TaNbV₂Cr₂ (Imm2, no. 44), 1/1 superlattice / DFT (PBEsol) / heat of formation: -0.13 eV/atom
Ta₄VWMn₂ (P4/mmm, no. 123), 2/2 superlattice / mBEEF / mean density of states in a window of roughly ±0.4 eV centred on E_F: 0.733 states/eV per atom